Calculated properties

When BiW2O7 in I4/mmm is calculated with r²SCAN+rVV10, the cell volume per atom is 12 Å³ per atom.
When CuNiW<sub>4</sub>O<sub>11</sub>Te<sub>2</sub> in I-4m2, no. 119 is calculated with r2SCAN meta-GGA (remark: the magnetic order is undecided), the magnetic moment is 0.0 μ_B/atom.
We ran r2SCAN meta-GGA on the (20-1) surface plane of Hf<sub>2</sub>V<sub>2</sub>Si<sub>3</sub> in P2<sub>1</sub>/c, no. 14 and found that its surface energy σ is 2.4 J/m2.
We ran r2SCAN meta-GGA on ScZrC in P4/nmm, no. 129 and found that its incompressibility is 124 GPa.